NiSn in P63/mmc, #194
functional: MACE-MPA-0 (machine-learned potential)
remark: without LO-TO splitting
highest phonon wavenumber at q = 0 (without LO–TO splitting): 233 cm-1